Q: What does vdW-DF2 give for SiH2(NEt2)2 adsorbed on bare NiSi(010), in the setting Pnma, whose b is the shortest axis (non-dissociative adsorption, θ = 0.44 nm⁻²) (remark: the thin slab distorts; the surface is metastable, as it has a lower form)?
A: The shortest bond from adsorbate Si to surface Ni is 2.29 Å.